RPBE//rev-vdW-DF2 run on reaction Mo(CH2CHCH2)Cp(CO)2* → Mo(CH2CHCH2)(CO)2* + (Cp)* on Mo(321) (remark: the barrier may be far too high, as the path may not begin at the reactant's lowest pose) finished: energy barrier for the surface reaction from the adsorbed initial state = 0.40 eV, apparent activation energy relative to the gas-phase reactant = -1.95 eV
RPBE//rev-vdW-DF2 run on Ta(NH)F2* → Ta(NH)F* + F* on the N-terminated ε-TaN(10-11) surface (remark: an earlier saddle may be higher) finished: energy barrier for the surface reaction from the adsorbed initial state = 0.69 eV
optB88-vdW//rev-vdW-DF2 run on C2H4* dissociation to CH2CH* + H* over Si-terminated TiSi(210) (lattice constants b < c < a) (remark: the same calculation in rev-vdW-DF2 missed its lab check) finished: energy barrier for the surface reaction from the adsorbed initial state = 0.84 eV, apparent activation energy relative to the gas-phase reactant = 0.12 eV
RPBE//rev-vdW-DF2 run on splitting of chemisorbed SiF3N(CH3)2 into adsorbed SiF2N(CH3)2 and a fluorine adatom on Si-terminated TaSi2(10-12) (remark: DFT didn't follow the whole path; the reactant is unbound in this method, so this means little) finished: energy barrier for the surface reaction from the adsorbed initial state = 0.96 eV
rev-vdW-DF2 run on the reaction Ti(NH)F3* → Ti(NH)F2* + F* on N/Ti-terminated TiN(100) (remark: this method missed its lab check) finished: energy barrier for the surface reaction from the adsorbed initial state = 1.61 eV
r2SCAN+rVV10//rev-vdW-DF2 run on elementary step cyclo[CH2CH2CHCHCH]* → CpH* + H* over Ni(111) (remark: the same calculation in rev-vdW-DF2 missed its lab check) finished: energy barrier for the surface reaction from the adsorbed initial state = 0.39 eV
RPBE//rev-vdW-DF2 run on the reaction HCOOH* → HCOO* + H* on Rh(111) precovered with 6.0 CO per nm², 1.01 nm² cell finished: energy barrier for the surface reaction from the adsorbed initial state = 0.77 eV, reverse barrier referenced to the products adsorbed separately = 0.89 eV
r2SCAN+rVV10//rev-vdW-DF2 run on reaction cyclo[CH(SiH2)CHCHCHCH]* → (Cp)* + SiH2* on Ni/Si-terminated NiSi(111) (remark: the same calculation in rev-vdW-DF2 missed its lab check; further bonds break past the saddle) finished: energy barrier for the surface reaction from the adsorbed initial state = 0.41 eV
RPBE//rev-vdW-DF2 run on SiFCH3(ads) → SiCH3(ads) + F(ads) on Si-terminated RhSi(011) (MnP type, axes b < a < c) finished: energy barrier for the surface reaction from the adsorbed initial state = 0.37 eV
r2SCAN+rVV10//rev-vdW-DF2 run on reaction ZrCl3* → ZrCl2* + Cl* on Si-terminated ZrSi2(021) (axes c < a < b) (remark: the same calculation in rev-vdW-DF2 missed its lab check) finished: energy barrier for the surface reaction from the adsorbed initial state = 1.02 eV
rev-vdW-DF2 run on elementary step SiCl3I* → SiCl3* + I* on the Ru/Si-terminated (110) surface of RuSi in the CsCl structure type (remark: this method missed its lab check) finished: energy barrier for the surface reaction from the adsorbed initial state = 0.30 eV, apparent activation energy relative to the gas-phase reactant = -0.44 eV
optB88-vdW//rev-vdW-DF2 run on the reaction Ru(dmbd)(CO)2* → Ru(CO)2* + dmbd* on Al-terminated RuAl(100), dmbd: 2,3-dimethylbutadiene (remark: the same calculation in rev-vdW-DF2 missed its lab check; the saddle is mainly another motion than the bond's breaking) finished: energy barrier for the surface reaction from the adsorbed initial state = 0.70 eV
r2SCAN+rVV10//rev-vdW-DF2 run on decomposition of surface-bound CH3F to surface-bound CH3 and fluorine adatom on Ru(0001) (remark: the same calculation in rev-vdW-DF2 missed its lab check) finished: energy barrier for the surface reaction from the adsorbed initial state = 1.38 eV, apparent activation energy relative to the gas-phase reactant = 0.96 eV
r2SCAN+rVV10//rev-vdW-DF2 run on reaction NbCp(CO)4* → Nb(CO)4* + (Cp)* on Si-terminated NbSi2(10-12) (remark: the same calculation in rev-vdW-DF2 missed its lab check; the barrier may be far too high, as the path may not begin at the reactant's lowest pose) finished: energy barrier for the surface reaction from the adsorbed initial state = 1.23 eV, apparent activation energy relative to the gas-phase reactant = -0.51 eV
r2SCAN+rVV10//rev-vdW-DF2 run on W(CH3NCH2)* → W* + CH3NCH2* on the W(110) surface (remark: the same calculation in rev-vdW-DF2 missed its lab check) finished: energy barrier for the surface reaction from the adsorbed initial state = 0.64 eV
r2SCAN+rVV10//rev-vdW-DF2 run on reaction CO* → C* + O* on Si-terminated IrSi(011) (axes b < a < c) (remark: the same calculation in rev-vdW-DF2 missed its lab check) finished: energy barrier for the surface reaction from the adsorbed initial state = 2.65 eV, apparent activation energy relative to the gas-phase reactant = 1.03 eV